Calculated properties

1. HfSnSSe3 (P3m1): SevenNet-l3i5+D3(BJ) (machine-learned potential) formation energy -0.9 eV atom⁻¹
2. LiMn4O8 (R-3m): PBEsol formation energy -1.8 eV atom⁻¹
3. Pb4GeSn3 (P2): rVV10 formation energy 0.2 eV atom⁻¹
4. GeBi2S2Te2 (I-4m2): PBEsol formation energy -0.1 eV atom⁻¹
5. FeNiGeSi (P21): PET-OMat-S (machine-learned potential) formation energy -0.3 eV atom⁻¹
6. NaHgSb (P63/mmc): PBE formation energy -0.2 eV atom⁻¹
7. Sr2CdWO6 (Pmmn): PBEsol formation energy -2.4 eV atom⁻¹
8. Ba2ZrTiO6 (P4/mmm), started as P4mm: PBE (remark: doubtful: it includes the strain energy of another functional's geometry) formation energy -3.2 eV atom⁻¹